| Formula | System | Theory | Remark | log10 of the association constant at 25 °C |
|---|---|---|---|---|
| aqueous equilibrium [Cd(C6H4O2)(H2O)3] + C6H4O2²⁻ ⇌ [Cd(C6H4O2)2(H2O)2]²⁻ + H2O | ligand, in any protonation state: catecholate | PBE0-D3(BJ)/SMD//B3LYP-D4 with 12 explicit outer waters | the same calculation in ωB97M-V/SMD missed its lab check; the method's mean absolute error on like measurements is 3.3 log units | 5.6 |